## gas-phase dissociative ionization e⁻ + BCpCl2 → BCl2⁺ + Cp + 2 e⁻
ωB97M-V//ωB97X-D3(BJ) results
remark: not checked against measurements
thermochemical threshold energy at 0 K: 10.89 eV

## the gas-phase dissociative ionization e⁻ + MoO2(OEt) → MoO(OEt) + O⁺ + 2 e⁻
B2GP-PLYP-D3(BJ)//ωB97X-D3(BJ) results
remark: not checked against measurements
thermochemical threshold energy at 0 K: 20.22 eV

## gas-phase dissociative electron attachment e⁻ + InH2(NHtBu) → InH2⁻ + NHtBu
CCSD(T)//ωB97X-D3(BJ) results
remark: not checked against measurements
thermochemical threshold energy at 0 K: 1.71 eV

## the gas-phase ion-pair formation e⁻ + ZrMeCl → ZrMe⁺ + Cl⁻ + e⁻
CCSD(T)//ωB97X-D3(BJ) results
remark: not checked against measurements; a ground state's spin is unsure
thermochemical threshold energy at 0 K: 7.84 eV

## gas-phase dissociative electron attachment e⁻ + Et2S → CH3CHSCH2CH3 + H⁻, parent molecule: diethyl sulfide
B2GP-PLYP-D3(BJ)//ωB97X-D3(BJ) results
remark: not checked against measurements
thermochemical threshold energy at 0 K: 3.31 eV

## the gas-phase dissociative ionization e⁻ + 1-C4F8 → CF3CF2CFCF⁺ (rearranged) + F + 2 e⁻, parent molecule: octafluoro-1-butene
PBE0-D3(BJ)//ωB97X-D3(BJ) results
thermochemical threshold energy at 0 K: 12.73 eV

## the gas-phase dissociative electron attachment e⁻ + CuF(OH) → CuF⁻ + OH
CCSD(T)//ωB97X-D3(BJ) results
remark: not checked against measurements
thermochemical threshold energy at 0 K: 1.58 eV

## gas-phase dissociative electron attachment e⁻ + MoCp(OMe) → Mo(OMe) + Cp⁻
PBE0-D3(BJ)//ωB97X-D3(BJ) results
remark: not checked against measurements
thermochemical threshold energy at 0 K: 2.33 eV

## the gas-phase ion-pair formation e⁻ + BCl2(SMe) → BCl(SMe)⁺ + Cl⁻ + e⁻
PBE0-D3(BJ)//ωB97X-D3(BJ) results
remark: not checked against measurements
thermochemical threshold energy at 0 K: 8.43 eV

## gas-phase dissociative ionization e⁻ + Bi(vinyl)2 → Bi(vinyl) + C2H3⁺ + 2 e⁻
B2GP-PLYP-D3(BJ)//ωB97X-D3(BJ) results
remark: not checked against measurements
thermochemical threshold energy at 0 K: 10.77 eV

## the gas-phase dissociative ionization e⁻ + Si(O)HMe → SiHMe⁺ + O + 2 e⁻
PBE0-D3(BJ)//ωB97X-D3(BJ) results
remark: not checked against measurements
thermochemical threshold energy at 0 K: 14.51 eV

## gas-phase dissociative ionization e⁻ + Rh(MeCp)(CO) → Rh(CO) + MeCp⁺ + 2 e⁻
ωB97M-V//ωB97X-D3(BJ) results
remark: not checked against measurements; a ground state's spin is unsure
thermochemical threshold energy at 0 K: 10.83 eV

## the gas-phase dissociative ionization e⁻ + AlOI → AlI⁺ + O + 2 e⁻
PBE0-D3(BJ)//ωB97X-D3(BJ) results
remark: not checked against measurements
thermochemical threshold energy at 0 K: 12.88 eV

## gas-phase ion-pair formation e⁻ + GeH2(iBu) → GeH2⁻ + iBu⁺ (rearranged) + e⁻
r2SCAN-D4//ωB97X-D3(BJ) results
remark: not checked against measurements
thermochemical threshold energy at 0 K: 7.25 eV

## the gas-phase dissociative ionization e⁻ + Mo(MeCp)(NO) → Mo(NO) + MeCp⁺ + 2 e⁻
ωB97M-V//ωB97X-D3(BJ) results
remark: not checked against measurements; a ground state's spin is unsure; spin-contaminated
thermochemical threshold energy at 0 K: 11.59 eV

## dissociative ionization of gas-phase MnCl(CO)₂ by electron impact to give Mn(CO)₂⁺ + Cl + 2e⁻
ωB97M-V//ωB97X-D3(BJ) results
remark: not checked against measurements
thermochemical threshold energy at 0 K: 10.67 eV

## dissociative ionization of gas-phase SiHFClI by electron impact to give SiHFI⁺ + Cl + 2e⁻
PBE0-D3(BJ)//ωB97X-D3(BJ) results
remark: not checked against measurements
thermochemical threshold energy at 0 K: 12.46 eV

## the gas-phase dissociative electron attachment e⁻ + Pd(OH)2 → Pd(OH) + OH⁻
CCSD(T)//ωB97X-D3(BJ) results
remark: not checked against measurements
thermochemical threshold energy at 0 K: 0.72 eV

## dissociative ionization of gas-phase MoO₂Br by electron impact to give MoOBr⁺ + O + 2e⁻
r2SCAN-D4//ωB97X-D3(BJ) results
remark: not checked against measurements
thermochemical threshold energy at 0 K: 14.70 eV

## gas-phase dissociative ionization e⁻ + GaH(OiPr) → GaH⁺ + OiPr + 2 e⁻
PBE0-D3(BJ)//ωB97X-D3(BJ) results
remark: not checked against measurements
thermochemical threshold energy at 0 K: 10.70 eV

## gas-phase dissociative electron attachment e⁻ + HfCpMe → HfMe⁻ + Cp
B2GP-PLYP-D3(BJ)//ωB97X-D3(BJ) results
remark: not checked against measurements
thermochemical threshold energy at 0 K: 4.44 eV

## gas-phase dissociative electron attachment e⁻ + MoCp2(OH) → MoCp2 + OH⁻
PBE0-D3(BJ)//ωB97X-D3(BJ) results
remark: not checked against measurements
thermochemical threshold energy at 0 K: 1.44 eV

## dissociative ionization of gas-phase CuClBr by electron impact to give CuCl⁺ + Br + 2e⁻
ωB97M-V//ωB97X-D3(BJ) results
remark: not checked against measurements
thermochemical threshold energy at 0 K: 12.03 eV

## the gas-phase dissociative ionization e⁻ + GaCl2(OiPr) → GaCl2⁺ + OiPr + 2 e⁻
r2SCAN-D4//ωB97X-D3(BJ) results
remark: not checked against measurements
thermochemical threshold energy at 0 K: 11.79 eV

## gas-phase electron-impact dissociative ionization e + MgF(OH) → MgF⁺ + OH + 2e
B2GP-PLYP-D3(BJ)//ωB97X-D3(BJ) results
remark: not checked against measurements
thermochemical threshold energy at 0 K: 12.49 eV

## ionizing electron–RuBr₂(CO)₃ collision producing RuBr₂(CO)₂ + CO⁺ + 2e in the gas phase
B2GP-PLYP-D3(BJ)//ωB97X-D3(BJ) results
remark: not checked against measurements
thermochemical threshold energy at 0 K: 15.44 eV

## dissociative (e,2e) reaction of gas-phase MoH₂Cl₄ leading to atomic H and rearranged MoHCl₄⁺
ωB97M-V//ωB97X-D3(BJ) results
remark: not checked against measurements; the neutral has a lower form
thermochemical threshold energy at 0 K: 9.48 eV

## gas-phase electron-impact dissociative ionization e + B(NCO)₃ → B(NCO)₂⁺ + NCO + 2e
r2SCAN-D4//ωB97X-D3(BJ) results
remark: not checked against measurements
thermochemical threshold energy at 0 K: 12.17 eV

## the gas-phase dissociative electron attachment e⁻ + n-C3F7OCF=CF2 → CF2OCFCF2 + C2F5⁻, parent molecule: perfluoro(propyl vinyl ether)
PBE0-D3(BJ)//ωB97X-D3(BJ) results
remark: not checked against measurements
thermochemical threshold energy at 0 K: 1.97 eV

## the gas-phase ion-pair formation e⁻ + GeMe3(O2CH) → GeMe3⁺ + O2CH⁻ + e⁻
ωB97M-V//ωB97X-D3(BJ) results
remark: not checked against measurements
thermochemical threshold energy at 0 K: 7.35 eV

## gas-phase dissociative ionization e⁻ + SiMe3F → SiMe2F + CH3⁺ + 2 e⁻
CCSD(T)//ωB97X-D3(BJ) results
remark: not checked against measurements
thermochemical threshold energy at 0 K: 13.86 eV

## gas-phase dissociative ionization e⁻ + SiH(OMe)2 → SiH(OMe)⁺ + OCH3 + 2 e⁻
ωB97M-V//ωB97X-D3(BJ) results
remark: not checked against measurements
thermochemical threshold energy at 0 K: 11.57 eV